Calculated properties

At the B3LYP level, MgAu2F12 [P-4m2] (at 2 GPa) shows a calculated band gap of 3.49 eV.
At the DFT-HSE06 level, Sr2SBr2 [R-3m, #166] shows a calculated band gap of 4.64 eV.
According to vdW-DF-cx, In5C3N [P6_3mc, #186] ((10-10) biaxial strain, ε = +1.5%) has a calculated band gap of 0.00 eV.
According to rVV10, C4H4N8O2 [P21/c] (-2.4% uniaxial strain along [001]) has a calculated band gap of 1.99 eV.
According to TM, Ni8AuCoSn2 [P3m1, #156] has a calculated band gap of 0.00 eV.
At the HSE06+D3 level, C3H7NO2 [P-1] shows a calculated band gap of 7.40 eV.
At the PBEsol+SOC level, MnCr2Co5 [Cmmm, #65] shows a calculated band gap of 0.00 eV.
At the MS1 level, Gd2CN2O2 [P-3m1] (+1.5% biaxial strain in the (0001) plane, other dimensions held) shows a calculated band gap of 3.68 eV.
According to optB88-vdW, 2H-niobium disulfide [P6_3/mmc, #194] has a calculated band gap of 0.00 eV. Experiment gives it a band gap of 0 eV (2H, a metal, no gap).
At the DFT-HSE06 level, U2CoS5 [C2/c] (remark: doubtful) shows a calculated band gap of 1.09 eV.
According to HSE06+D3(BJ), arsenic dioxide [Pmna, #53] (under 3 GPa pressure) has a calculated band gap of 0.00 eV.
At the DFT (LDA) level, MoPt3Si5 [P3m1, #156] shows a calculated band gap of 0.00 eV.
At the r2SCAN+D3(BJ) level, WNb3Se8 [P-6m2, #187] shows a calculated band gap of 0.00 eV.
According to HISS, PbBi2O4 [C2/m, #12] has a calculated band gap of 2.47 eV.
According to HSE06+D3, Mg2Al2S3Te2 [P-3m1, #164] has a calculated band gap of 3.04 eV.
According to vdW-DF3-opt1, mercury selenide [P6_3/mmc, #194] has a calculated band gap of 0.00 eV. Measurements on HgSe (F-43m) find a band gap of 0.0 eV (zero-gap material).
According to HSE06+D3(BJ), TaSnSe4 [P-3m1, #164] has a calculated band gap of 0.00 eV.
According to DFT-r2SCAN, half-Heusler ErNiBi [F-43m, #216] has a calculated band gap of 0.00 eV.
According to DFT-HSE06, CoAu3Al4 [P-3m1] (on the lattice of CoAu3Sn4) has a calculated band gap of 0.00 eV.
At the TASK level, Cd7SSe4Te2 [R-3m] shows a calculated band gap of 0.00 eV.
According to DFT-r2SCAN, CrAuSe4 [P2/m, #10] (parallel (FM) spin order) has a calculated band gap of 0.00 eV.
At the SCAN+rVV10 level, α-molybdenum monoboride (under 2 GPa pressure) shows a calculated band gap of 0.00 eV. As measured, MoB (α, I41/amd) at ambient pressure has a band gap of 0 eV (metallic, no gap).
According to GW (G₀W₀@r2SCAN), CdPb3Zn2O6 [Cmm2, #35] (lattice fixed to that of CdSn3Zn2O6) has a calculated band gap of 0.70 eV.
According to DFT-r2SCAN, Co8NiAg [P3m1, #156] ((11-20) biaxial strain, ε = +1%) has a calculated band gap of 0.00 eV.
According to optPBE-vdW, hafnium diselenide [Pnma, #62] has a calculated band gap of 0.38 eV. Measurements on HfSe2 (CdI2 type, P-3m1) find a band gap of 1.13 eV (indirect, optical absorption).
At the r2SCAN-L level, C8H7AsO2 [P2_1, #4] shows a calculated band gap of 2.52 eV.
According to DFT-PBEsol, Sc5PBi4 [Immm, #71] has a calculated band gap of 0.00 eV.
According to DFT-HSE06, CdIrNiGa [F-43m, #216] has a calculated band gap of 0.00 eV.
According to RS-DDH, SrCaBi4O8 [Cm, #8] has a calculated band gap of 4.11 eV.
According to rev-vdW-DF2, InTeF [P-1, #2] has a calculated band gap of 0.83 eV.
At the DFT-HSE06 level, GaAlPAs [P3m1, #156] ((0001) biaxial strain, ε = +1.5%) shows a calculated band gap of 1.78 eV.
According to DFT (LDA), zinc-blende magnesium selenide [F-43m, #216] has a calculated band gap of 2.32 eV. Measurements on it find a band gap of 4.05 eV (zinc blende, 300 K).